Simulation summary

PBEsol on HSE06 geometries predicts that the magnesium–vacancy complex (Mg_Ti–V_O) in rutile (titania) (charge -1, spin 1/2, about C1 symmetry, nucleus: Ti with 6 O at 1.88 to 2.02 Å, 2.93 Å from the atom with the most spin) (remark: not checked against measurements) has a nuclear quadrupole coupling constant CQ of ⁴⁷Ti of 15.3 MHz.